Within PBEsol on HSE06 geometries, a Si dangling bond (backed by three C) (charge +1; 1.1 Å into the 4H-SiC from the interface; nearest its centre are Si at 0.0 Å, C at 1.7 Å and C at 1.8 Å) in a stack of SiO2/4H-SiC(11-20) (remark: atoms' shifts narrowly missed their lab check; one small model of the interface) is found to have a defect-induced initial-state C 1s CLS of a single atom at 3.4 Å from the centre of the defect of 0.56 eV.
AlHCl2 adsorbed on Ru(0001) was studied in rev-vdW-DF2, where its minimum adsorbate–surface Al–Ru distance equals 2.53 angstrom, its minimum adsorbate–surface Cl–Ru distance equals 2.48 angstrom, its minimum adsorbate–surface H–Ru distance equals 1.69 angstrom, its largest Al-Cl bond length inside the adsorbate equals 2.28 angstrom and its Al–H bond distance in the adsorbate equals 1.90 angstrom.
An O atom (bonded to 1 In, 1 Ga and 1 Zn; 2.11 Å from the defect) at an O vacancy (charge +2; the missing O was bonded to 2 In and 2 Zn; nearest metals Zn at 2.2 Å, In at 2.4 Å, In at 2.4 Å, Ga at 3.0 Å and Zn at 3.5 Å) in amorphous InGaZnO4 was studied in HSE06 on r2SCAN geometries (remark: such values missed their lab check; a learned potential made the glass; includes a lasting rearrangement of the glass), where its electric quadrupole coupling constant C_Q of the O-17 nucleus equals 3.80 MHz.
the H-transfer step from adsorbed CH2CC to the Mo(110) surface, CH2CC* → CHCC* + H* was studied in harmonic transition-state theory on r2SCAN+rVV10//rev-vdW-DF2 (remark: the same calculation in rev-vdW-DF2 missed its lab check on barriers), where its base-10 logarithm of the forward reaction rate constant in s⁻¹ at 200 °C equals 8.6, its base-10 logarithm of the forward reaction rate constant in s⁻¹ at 300 °C equals 9.3, its base-10 logarithm of the forward reaction rate constant in s⁻¹ at 400 °C equals 9.8 and its log10(k_rev/s⁻¹) at 300 °C, per site at unit coverages equals 4.0.
The reaction Si-O + HCl → Si-Cl + H-O of one molecule with one Si-O bond in organosilicate glass (SiCOH) with one methyl group to each Si (modelled as Si22C22O33H66) (at one 1.61 Å bond picked as typical, with the attacked Si bonded to 3 O and 1 C, and the leaving O to 2 Si at an angle of 149° to the bond) was studied in transition-state theory on r2SCAN+rVV10 (remark: not checked against measurements; the glass is a bond-switching model; may be several orders of magnitude too high; rough, as the saddle's unstable mode wasn't resolved; no tunnelling or back reaction), where its base-10 logarithm of the unimolecular rate constant in s⁻¹ for reaction of the pre-reactive complex at 25 °C equals -19.2 and its log10 of the reaction rate per bond in s⁻¹ at 25 °C, in equilibrium with the gas at 1 bar equals -19.3.
the gas-phase dissociation GaH2(OEt) → GaH(OEt) + H was studied in CCSD(T)//ωB97X-D3(BJ) (remark: not checked against measurements), where its dissociation energy at 0 K equals 3.41 eV.
Within ωB97X-D3(BJ), gaseous AlOBr (name: bromooxoaluminium) is found to have a zero-point vibrational energy of 0.117 eV.
Within transition-state theory on RPBE//r2SCAN+rVV10, the reaction PH3(g) + Cl* → PH2* + HCl(g) (exchange with a surface group; the two bonds swap partners) at a surface Si atom on Si(001)-(2×1)-Cl surface (2.36 nm² cell) (remark: not checked against measurements) is found to have a log10 of the reaction rate per free site in s⁻¹ from the gas at 1 Torr and 400 °C of -10.7, a log10 of the reaction rate per free site in s⁻¹ from the gas at 1 Torr and 600 °C of -7.7, a log10 of the reaction rate per free site in s⁻¹ from the gas at 1 Torr and 800 °C of -5.7 and a log10 of the reaction rate per free site in s⁻¹ from the gas at 1 Torr and 1000 °C of -4.3.
Within ωB97X-D3(BJ), gaseous AgCl⁺ (doublet, cation of: silver monochloride) is found to have a d(Ag–Cl) of 2.479 angstrom.
Within RPBE + harmonic transition-state theory on rescaled r2SCAN geometries and vibrations, O_i diffusion in orthorhombic Si2 Ti1 in Fddd (with a the shortest axis and c the longest, in the fastest direction, along [100], under 1 bar of O2, as if the solution stayed dilute and no compound formed) (remark: not checked against measurements; reaching this path from the most stable site may cost more) is found to have a log₁₀[Φ/(atoms m⁻¹ s⁻¹)] at 800 °C of 18.1.
Within ωB97M-V//r2SCAN+rVV10, the reaction O-H* + SiMe3(NEt2) → O-SiMe3* + HNEt2 (first ligand exchange) on hydroxylated monoclinic HfO2(-111) surface with terminal and bridging OH densities of 2.3 and 2.3 nm⁻², respectively (1.31 nm² cell) (remark: r2SCAN+rVV10 missed its lab check on barriers; a lower path may exist) is found to have a surface reaction barrier from the adsorbed reactant, E_act of 0.78 eV, a transition state energy with respect to the isolated reactants of -0.32 eV, an energy barrier of the reverse surface reaction, from adsorbed products of 1.12 eV and an overall energy barrier including desorption (largest rise from any state to a later one) of 0.78 eV.
Within r2SCAN+rVV10 on rescaled rev-vdW-DF2 geometries, Sn in place of one Si atom in the top plane of the Si-terminated MnP-type RhSi(011) surface (axes b < a < c) (remark: the same calculation in rev-vdW-DF2 missed its lab check on pure metals) is found to have an E_sub (Sn replacing Si, solid α-Sn and solid Si references) of 0.27 eV and an energy of the impurity at this site relative to the same kind of site 4.2 Å deep (negative means more stable here) of -1.39 eV.
Within ωB97X-D3(BJ), the product complex (PC) for the silylation TaCl5(g) + Si2Cl6(g) → Ta(SiCl3)Cl4(g) + SiCl4(g) (singlet) is found to have a r(Si–Cl) for the bond made in the reaction of 2.03 angstrom and a Si–Cl Mayer BO (bond made in the reaction) of 1.19.
ZrO2 with the monoclinic P21/c crystal structure (clamped to the polar phase's (001) plane at -1% biaxial strain, in its own lowest orientation) was studied in r2SCAN+rVV10, where its effective coordination number of Zr equals 6.7, its average bond distance of Zr to its bonded neighbors equals 2.132 angstrom, its effective coordination number of O equals 3.4 and its average bond distance of O to its bonded neighbors equals 2.132 angstrom.
Within r2SCAN + T-matrix and Boltzmann transport, iron incorporated on the silicon sublattice in 3C-SiC (charge -1, 5 unpaired electrons, no free-carrier scattering, 1e20 defects/cm³) (remark: this method missed its lab check on dopants that give free carriers; the defect's scattering is probably a little low; leaves out scattering by the defect's spin or reorientation; may not be converged in the phonon mesh) is found to have a lattice thermal conductivity (LTC) at T = 200 K of 408 W/(m K), a lattice thermal conductivity (LTC) at T = 400 K of 201 W/(m K) and a lattice thermal conductivity (LTC) at T = 600 K of 139 W/(m K).
Within r2SCAN+rVV10, SiI4 on the bare RuAl(110) surface (coverage 1.00 per nm², intact) (remark: at best metastable, as a reacted form is lower in r2SCAN+rVV10) is found to have an adsorbate net charge from Bader analysis of -0.94 e and a change in surface work function due to the adsorbate of 0.31 eV.